Calculated properties

Calculations on the cleavage of adsorbed SiClI2 into adsorbed SiI2 and one Cl adatom on the Si-terminated (021) face of TiSi2 in the C49 structure (lattice constants ordered a < c < b) with harmonic transition-state theory on r²SCAN+rVV10//rev-vdW-DF2 (remark: the same calculation in rev-vdW-DF2 missed its lab check on barriers; the surface itself rearranges; an adsorbate has partly split) yield a log10(k_1/s⁻¹), forward step, T = 200 °C of 5.6, a log10(k_1/s⁻¹), forward step, T = 300 °C of 6.9 and a log10(k_1/s⁻¹), forward step, T = 400 °C of 7.9.
With transition-state theory on ωB97M-V//r²SCAN+rVV10 with a CCSD(T) cluster correction, we obtain for the ligand transfer F* + GeCl4 → Cl* + GeFCl3, which hands Cl to a top Si atom (originally bonded to 3 N and 1 F) on (0001) face of beta-Si3N4 bearing 6.0 fluorine atoms and 6.0 NH per square nanometer (1.50 nm² surface cell) (remark: r2SCAN+rVV10 missed its lab check on barriers) a log10 of the reaction rate per free site (s⁻¹) from the gas at 1 Torr and 150 °C of -28.0, a log10 of the reaction rate per free site (s⁻¹) from the gas at 1 Torr and 250 °C of -22.4, a log10 of the reaction rate per free site (s⁻¹) from the gas at 1 Torr and 350 °C of -18.6, a common logarithm of the elementary-step rate constant in s⁻¹ at 150 °C, referenced to the adsorbed state of -21.2, a common logarithm of the elementary-step rate constant in s⁻¹ at 250 °C, referenced to the adsorbed state of -14.9 and a common logarithm of the elementary-step rate constant in s⁻¹ at 350 °C, referenced to the adsorbed state of -10.6.
With HSE06-D3//r²SCAN+rVV10, we obtain for MgCp2 adsorbed on α-cristobalite SiO2(101) with 4.9 F per nm² (coverage 0.61 per nm², intact) (remark: not checked against measurements) an adsorption energy, defined as E(adsorbate/surface) − E(surface) − E(free adsorbate) of -0.47 eV.
Calculations on the gas-phase ion-pair formation e⁻ + GaMe2(nBu) → GaMe2⁺ + nBu⁻ + e⁻ with CCSD(T)//ωB97X-D3(BJ) (remark: not checked against measurements) yield a thermodynamic energy threshold E_thr at 0 K of 9.09 eV.